{"formula": "Si6GeC3Sn2", "sg": "Cm", "xc": "PET-OMat-S (machine-learned potential)", "isotropic shear modulus μ (Hill approximation) [GPa]": 46.17, "Hill-averaged Young's modulus [GPa]": 117.8, "Γ-point frequency of the computational cell's topmost phonon branch [cm⁻¹]": 846.2, "ν_VRH": 0.276, "longitudinal wave velocity of the polycrystalline aggregate [km/s]": 6.075, "transverse wave speed cT in a polycrystalline solid [km/s]": 3.381}
{"formula": "Hf2GeSiO8", "sg": "I-4", "xc": "MACE-MPA-0 (machine-learned potential)", "isotropic shear modulus μ (Hill approximation) [GPa]": 96.49, "Hill-averaged Young's modulus [GPa]": 253.0, "elastic modulus C11 [GPa]": 411.2, "elastic modulus C12 [GPa]": 168.2, "elastic modulus C13 [GPa]": 140.2, "elastic modulus C33 [GPa]": 312.1}
{"formula": "Ge7Si5", "sg": "C2", "xc": "GGA-PBEsol", "isotropic shear modulus μ (Hill approximation) [GPa]": 55.60, "Hill-averaged Young's modulus [GPa]": 135.1, "ν_VRH": 0.215, "empirical-model Hv [GPa]": 8.396}
{"formula": "SnSi3C2Ge2", "sg": "R3m", "xc": "PET-OMat-S (machine-learned potential)", "isotropic shear modulus μ (Hill approximation) [GPa]": 42.76, "Hill-averaged Young's modulus [GPa]": 111.2, "elastic modulus C11 [GPa]": 154.6, "elastic modulus C12 [GPa]": 56.99, "elastic modulus C13 [GPa]": 52.41, "elastic modulus C33 [GPa]": 208.8}
{"formula": "Ti2CoAuGe2", "sg": "Pmn21", "xc": "GGA-PBEsol", "remark": "doubtful", "isotropic shear modulus μ (Hill approximation) [GPa]": 72.95, "Hill-averaged Young's modulus [GPa]": 191.2, "ν_VRH": 0.310, "longitudinal wave velocity of the polycrystalline aggregate [km/s]": 5.334, "transverse wave speed cT in a polycrystalline solid [km/s]": 2.797, "ΘD (elastic) [K]": 379.8}
{"formula": "SrCa3Al6O13", "sg": "R3m", "xc": "SevenNet-l3i5 (machine-learned potential)", "isotropic shear modulus μ (Hill approximation) [GPa]": 32.54, "Hill-averaged Young's modulus [GPa]": 86.85, "Γ-point frequency of the computational cell's topmost phonon branch [cm⁻¹]": 840.0, "ΔE_mix vs. I-43m Ca4Al6O13 and I-43m Sr4Al6O13 [meV per atom]": 3.059}
{"formula": "HfZrN2", "sg": "P-6m2", "xc": "PET-MAD-S 1.6 (machine-learned potential)", "isotropic shear modulus μ (Hill approximation) [GPa]": 172.8, "Hill-averaged Young's modulus [GPa]": 412.4, "elastic modulus C11 [GPa]": 463.9, "elastic modulus C12 [GPa]": 87.05, "elastic modulus C13 [GPa]": 101.0, "elastic modulus C33 [GPa]": 517.4}
{"formula": "TiSiN2O", "sg": "Cc", "xc": "GGA-PBEsol", "isotropic shear modulus μ (Hill approximation) [GPa]": 44.29, "Hill-averaged Young's modulus [GPa]": 116.8, "ν_VRH": 0.319}
{"formula": "Ga2AlAs2Sb", "sg": "P3m1", "xc": "GGA-PBE", "remark": "doubtful", "isotropic shear modulus μ (Hill approximation) [GPa]": 30.24, "Hill-averaged Young's modulus [GPa]": 77.11, "elastic modulus C11 [GPa]": 99.21, "elastic modulus C12 [GPa]": 44.41, "elastic modulus C13 [GPa]": 27.51, "elastic modulus C33 [GPa]": 116.9}
{"formula": "LuGe2NbO8", "sg": "I-4m2", "xc": "GGA-PBE", "isotropic shear modulus μ (Hill approximation) [GPa]": 79.31, "Hill-averaged Young's modulus [GPa]": 207.6, "elastic modulus C11 [GPa]": 316.0, "elastic modulus C12 [GPa]": 64.20, "elastic modulus C13 [GPa]": 122.0, "elastic modulus C33 [GPa]": 414.9}
{"formula": "In4SbP3", "sg": "P-43m", "xc": "MACE-MPA-0 (machine-learned potential)", "isotropic shear modulus μ (Hill approximation) [GPa]": 23.23, "Hill-averaged Young's modulus [GPa]": 61.57, "elastic modulus C11 [GPa]": 78.39, "elastic modulus C12 [GPa]": 48.83, "elastic modulus C44 [GPa]": 31.46, "ν_VRH": 0.325}
{"formula": "Y4In3Cu", "sg": "Im-3m", "xc": "SevenNet-l3i5 (machine-learned potential)", "isotropic shear modulus μ (Hill approximation) [GPa]": 16.93, "Hill-averaged Young's modulus [GPa]": 46.49, "Γ-point frequency of the computational cell's topmost phonon branch [cm⁻¹]": 149.1, "ΔE_mix vs. Pm-3m YCu and Pm-3m YIn [meV per atom]": 22.11, "ν_VRH": 0.373, "longitudinal wave velocity of the polycrystalline aggregate [km/s]": 3.686}
{"formula": "ZrTi4N5", "sg": "I4/m", "xc": "PET-OMat-S (machine-learned potential)", "isotropic shear modulus μ (Hill approximation) [GPa]": 141.5, "Hill-averaged Young's modulus [GPa]": 358.5, "elastic modulus C11 [GPa]": 474.9, "elastic modulus C12 [GPa]": 151.8, "elastic modulus C13 [GPa]": 138.3, "elastic modulus C33 [GPa]": 501.8}
{"formula": "YIn2Ga9N12", "sg": "P1", "xc": "PET-OMat-S (machine-learned potential)", "isotropic shear modulus μ (Hill approximation) [GPa]": 78.24, "Hill-averaged Young's modulus [GPa]": 199.2, "Γ-point frequency of the computational cell's topmost phonon branch [cm⁻¹]": 671.5, "ΔE_mix vs. Pm InGa3N4 and Pm YGa3N4 [meV per atom]": 1.371, "ν_VRH": 0.273, "longitudinal wave velocity of the polycrystalline aggregate [km/s]": 6.485}
{"formula": "Au3NbSe4", "sg": "P-43m", "xc": "GGA-PBE", "isotropic shear modulus μ (Hill approximation) [GPa]": 16.56, "Hill-averaged Young's modulus [GPa]": 42.18, "elastic modulus C11 [GPa]": 61.63, "elastic modulus C12 [GPa]": 15.72, "elastic modulus C44 [GPa]": 13.28}
{"formula": "In2Ga3As5", "sg": "C2", "xc": "GGA-PBEsol", "isotropic shear modulus μ (Hill approximation) [GPa]": 33.61, "Hill-averaged Young's modulus [GPa]": 84.74, "ν_VRH": 0.261, "empirical-model Hv [GPa]": 5.076, "longitudinal wave velocity of the polycrystalline aggregate [km/s]": 4.357, "transverse wave speed cT in a polycrystalline solid [km/s]": 2.480}
{"formula": "Ga3Al3AsP2Sb3", "sg": "P31m", "xc": "GGA-PBE", "isotropic shear modulus μ (Hill approximation) [GPa]": 35.17, "Hill-averaged Young's modulus [GPa]": 87.90, "Γ-point frequency of the computational cell's topmost phonon branch [cm⁻¹]": 363.9, "ΔE_mix vs. P3m1 GaAlAsSb and P3m1 GaAlPSb [meV per atom]": -1.273, "ν_VRH": 0.250, "empirical-model Hv [GPa]": 5.310}
{"formula": "HfZrSiGeO8", "sg": "P2", "xc": "SevenNet-0 (machine-learned potential)", "isotropic shear modulus μ (Hill approximation) [GPa]": 48.93, "Hill-averaged Young's modulus [GPa]": 134.6, "Γ-point frequency of the computational cell's topmost phonon branch [cm⁻¹]": 867.5, "ΔE_mix vs. C222 HfZrSi2O8 and C222 HfZrGe2O8 [meV per atom]": -0.839}
{"formula": "Li2TaNbO6", "sg": "R3", "xc": "MACE-MPA-0+D3(BJ) (machine-learned potential)", "isotropic shear modulus μ (Hill approximation) [GPa]": 76.27, "Hill-averaged Young's modulus [GPa]": 188.6, "ΔE_mix vs. R3c LiNbO3 and R3c LiTaO3 [meV per atom]": -6.309, "ν_VRH": 0.236, "longitudinal wave velocity of the polycrystalline aggregate [km/s]": 6.076, "transverse wave speed cT in a polycrystalline solid [km/s]": 3.571}
{"formula": "Ca8P2SbAsI4", "sg": "P-1", "xc": "PET-OMat-S (machine-learned potential)", "isotropic shear modulus μ (Hill approximation) [GPa]": 17.75, "Hill-averaged Young's modulus [GPa]": 44.23, "Γ-point frequency of the computational cell's topmost phonon branch [cm⁻¹]": 260.5, "ΔE_mix vs. C2/m Ca4PAsI2 and C2/m Ca4PSbI2 [meV per atom]": 3.171}
{"formula": "Y2AlIn5", "sg": "I4/mmm", "xc": "PET-MAD-S 1.6 (machine-learned potential)", "isotropic shear modulus μ (Hill approximation) [GPa]": 31.95, "Hill-averaged Young's modulus [GPa]": 80.92, "Γ-point frequency of the computational cell's topmost phonon branch [cm⁻¹]": 213.6, "ΔE_mix vs. Pm-3m YAl3 and Pm-3m YIn3 [meV per atom]": 22.68, "ν_VRH": 0.266, "longitudinal wave velocity of the polycrystalline aggregate [km/s]": 3.824}
{"formula": "ilmenite-type lithium metaniobate", "xc": "GGA-PBEsol", "isotropic shear modulus μ (Hill approximation) [GPa]": 44.00, "Hill-averaged Young's modulus [GPa]": 113.1, "elastic modulus C11 [GPa]": 219.0, "elastic modulus C12 [GPa]": 103.9, "elastic modulus C13 [GPa]": 21.83, "elastic modulus C33 [GPa]": 122.8, "expt.": "LiNbO3 (R3c): shear modulus 68 GPa, Young's modulus 170 GPa"}
{"formula": "Ru3Ga", "sg": "P63/mmc", "xc": "MACE-MPA-0 (machine-learned potential)", "isotropic shear modulus μ (Hill approximation) [GPa]": 71.21, "Hill-averaged Young's modulus [GPa]": 194.9, "elastic modulus C11 [GPa]": 326.8, "elastic modulus C12 [GPa]": 198.9, "elastic modulus C13 [GPa]": 192.6, "elastic modulus C33 [GPa]": 421.5}
{"formula": "CoMg3ZnO5", "sg": "Imm2", "xc": "rigid-ion Morse (force field)", "isotropic shear modulus μ (Hill approximation) [GPa]": 102.0, "Hill-averaged Young's modulus [GPa]": 255.2, "Γ-point frequency of the computational cell's topmost phonon branch [cm⁻¹]": 671.0, "ΔE_mix vs. Immm CoZn4O5 and Immm CoMg4O5 [meV per atom]": 0.812}
{"formula": "YAl4GaN6", "sg": "C2", "xc": "MACE-MPA-0 (machine-learned potential)", "isotropic shear modulus μ (Hill approximation) [GPa]": 87.04, "Hill-averaged Young's modulus [GPa]": 229.2, "Γ-point frequency of the computational cell's topmost phonon branch [cm⁻¹]": 728.5}
{"formula": "TiTaAl4", "sg": "Amm2", "xc": "SevenNet-l3i5 (machine-learned potential)", "isotropic shear modulus μ (Hill approximation) [GPa]": 35.75, "Hill-averaged Young's modulus [GPa]": 97.85}
{"formula": "Cd3HgZnTe5", "sg": "Cm", "xc": "PET-OMAD-S+D3(BJ) (machine-learned potential)", "isotropic shear modulus μ (Hill approximation) [GPa]": 13.73, "Hill-averaged Young's modulus [GPa]": 37.51}
{"formula": "MgCd3Zn4Se8", "sg": "P3m1", "xc": "PET-MAD-S 1.6 (machine-learned potential)", "isotropic shear modulus μ (Hill approximation) [GPa]": 20.68, "Hill-averaged Young's modulus [GPa]": 54.90, "elastic modulus C11 [GPa]": 79.92, "elastic modulus C12 [GPa]": 38.82, "elastic modulus C13 [GPa]": 34.87, "elastic modulus C33 [GPa]": 100.9}
{"formula": "ZnCdS2", "sg": "P-4m2", "xc": "r²SCAN+D3(BJ)", "isotropic shear modulus μ (Hill approximation) [GPa]": 23.82, "Hill-averaged Young's modulus [GPa]": 64.37, "ΔE_mix vs. F-43m CdS and F-43m ZnS [meV per atom]": 18.62, "ν_VRH": 0.351, "longitudinal wave velocity of the polycrystalline aggregate [km/s]": 4.756, "transverse wave speed cT in a polycrystalline solid [km/s]": 2.278}
{"formula": "Si3GeSn2", "sg": "Imm2", "xc": "PET-OMAD-S (machine-learned potential)", "isotropic shear modulus μ (Hill approximation) [GPa]": 31.30, "Hill-averaged Young's modulus [GPa]": 80.46, "ν_VRH": 0.285, "empirical-model Hv [GPa]": 4.726, "longitudinal wave velocity of the polycrystalline aggregate [km/s]": 4.872, "transverse wave speed cT in a polycrystalline solid [km/s]": 2.670}
{"formula": "Ga2AlInO6", "sg": "R3", "xc": "MACE-MPA-0 (machine-learned potential)", "isotropic shear modulus μ (Hill approximation) [GPa]": 84.93, "Hill-averaged Young's modulus [GPa]": 220.7, "Γ-point frequency of the computational cell's topmost phonon branch [cm⁻¹]": 650.1, "ΔE_mix vs. R32 GaAlO3 and R32 GaInO3 [meV per atom]": 6.294, "ν_VRH": 0.300, "longitudinal wave velocity of the polycrystalline aggregate [km/s]": 7.002}
{"formula": "ScTiN2", "sg": "P3m1", "xc": "PET-OMAD-S (machine-learned potential)", "isotropic shear modulus μ (Hill approximation) [GPa]": 173.5, "Hill-averaged Young's modulus [GPa]": 416.8, "elastic modulus C11 [GPa]": 454.4, "elastic modulus C12 [GPa]": 107.9, "elastic modulus C13 [GPa]": 130.5, "elastic modulus C33 [GPa]": 443.5}